Computed values

the gas-phase reaction CrBr4 → CrBr3 + Br was studied in PBE0-D3(BJ), where its d_reactant(Cr-Br), leaving ligand equals 2.248 Å, its Σ(Wiberg-Mayer bond orders) to the leaving ligand equals 1.00, its relaxed force constant of the breaking bond equals 225 N/m, its Bader charge of the leaving ligand in the reactant equals -0.38 e and its ΔE_elec for dissociation into unrelaxed fragments equals 212 kJ/mol.